First-principles data

Task: estimate the r²SCAN result for Ba$_{3}$Pd$_{2}$ThO$_{9}$ (barium palladium thorium oxide) (P$\bar{3}$m1).
Answer: hole mass (in the ab plane) 3.5 m_e and hole mass (along c) 6.2 m_e

Task: estimate the r2SCAN+rVV10 result for As1 Ga1 S4 (P2$_{1}$/c).
Answer: hole mass (along c) 0.81 m_e, hole mass (along b) 2.3 m_e and hole mass (normal to the bc plane) 28 m_e

Q: What does r2SCAN+rVV10 give for FrLiCdSe$_{2}$ (francium lithium cadmium selenide) (I$\bar{4}$m2)?
A: The hole mass (in the ab plane) is 1.6 m_e and the hole mass (along c) is 1.1 m_e.

Task: estimate the r2SCAN+rVV10 result for HgCdS2 (R-3m).
Answer: hole mass (in the ab plane) 0.80 m_e and hole mass (along c) 0.59 m_e

Task: estimate the r²SCAN result for NaLiZrSe$_{3}$ (sodium lithium zirconium selenide) (P2$_{1}$/m).
Answer: hole mass (along b) 0.22 m_e, hole mass (along [101]) 1.6 m_e and hole mass (at 18° from [10−1]) 5.2 m_e

Q: What does r²SCAN give for CuReO4 (I41cd)?
A: The hole mass (in the ab plane) is 11 m_e and the hole mass (along c) is 26 m_e.

Q: What does r2SCAN+rVV10 give for RbMg$_{4}$Bi$_{2}$As (rubidium magnesium bismuth arsenide) (P4/mmm)?
A: The hole mass (in the ab plane) is 0.28 m_e and the hole mass (along c) is 3.0 m_e.

Q: What does r2SCAN+rVV10 give for C$_{6}$H$_{7}$BrN$_{2}$O$_{2}$ (Fdd2)?
A: The hole mass (along b) is 4.5 m_e, the hole mass (along a) is 6.4 m_e and the hole mass (along c) is 10 m_e.

Task: estimate the r²SCAN result for BaSrYSbO6 (P222).
Answer: hole mass (along c) 2.0 m_e, hole mass (along a) 2.2 m_e and hole mass (along b) 4.6 m_e

Q: What does r2SCAN+rVV10 give for C12H16N2NiO8 (P-1)?
A: The hole mass (at 2° from a) is 4.4 m_e and the hole mass (at 11° from the normal to the ab plane) is 17 m_e.

Q: What does r2SCAN+rVV10 give for As1 S1 Si1 (P$\bar{1}$)?
A: The hole mass (at 10° from c) is 0.75 m_e, the hole mass (at 15° from the normal to the bc plane) is 1.2 m_e and the hole mass (at 8° from the normal to the ac plane) is 3.5 m_e.

Task: estimate the r2SCAN+U result for CaMg14CrO16 (Pmmm).
Answer: hole mass (along a) 2.1 m_e and hole mass (along c) 50 m_e